With HSE06 hybrid DFT, we obtain for the (110) surface of ScNbCo2Sb2 [Pmn21] (11.3 Å film) a calculated VBM–CBM gap of 0.7 eV.
With BEEF-vdW, we obtain for a neutral arsenic monovacancy (VAs) in Ga₂CaAs₂O₇ [R32] (36-atom host supercell, chemical potentials taken from the elemental phases) (remark: doubtful: it includes the strain energy of another functional's geometry) a formation energy E_f of 6.9 eV.
Calculations on neutral antisite selenium on the sulfur sublattice (SeS) (site 4 of 6) in MoTaS₃Se [P3m1] (36-atom supercell) with r2SCAN+D3(BJ) yield an avg. 1NN radial relaxation around the defect (+ outward, − inward) of 0.042 angstrom and a maximum host-atom displacement of 0.045 angstrom.
Calculations on Ga₃Mn₂ [P4/m] with HSE06 hybrid DFT yield a density of states within about 0.2 eV of the Fermi energy of 0.391 states/eV per atom, a spin polarisation of the electronic states near the Fermi level of -27.51 % and a maximum spin magnetic moment on a single atom of 3.852 μ_B.
Calculations on a nanosheet of RhPoAt [C2/m] (layer count 1) with rVV10 yield an E_f of -0.1 eV atom⁻¹.
Calculations on a neutral actinium monovacancy (VAc) (6-fold site) in CoAc₄Cl₅ [C2/m] (30-atom supercell) with r2SCAN+rVV10 yield a density of states within about 0.4 eV of the Fermi energy of 0.382 states/eV per atom.
With BEEF-vdW, we obtain for a mercury substitutional on gallium (HgGa) (site 2 of 3) in Ga₃In₅Se₅S₃ [P3m1] (dopant: Hg, 16.7%) (remark: doubtful) a total magnetization of the cell of 0.111 μ_B and a maximum spin magnetic moment on a single atom of 0.030 μ_B.
Calculations on the (11-20) surface of GaSrSiH [P3m1] (d_slab = 8.3 Å) with HSE12 yield an EA of 3.1 eV.
Calculations on Ru₂Te₃ [R-3] with HSE06 hybrid DFT yield an E_f of -0.3 eV atom⁻¹.
Calculations on a neutral aluminum monovacancy (VAl) (site 4 of 5) in Al₇Sr₂Si [P-4m2] (40-atom host supercell, chemical potentials taken from the elemental phases) with r2SCAN meta-GGA yield a formation energy E_f of 0.6 eV.
With r2SCAN meta-GGA, we obtain for the (11-20) surface of AlGa₄As₄Sb [R3m] (d_slab = 6.1 Å) an ionization potential of 5.2 eV.
Calculations on the (11-20) surface of TiTa6Nb2 [P-3m1] (9.2 Å film) with r2SCAN meta-GGA yield an E_surf of 2.4 J m-2.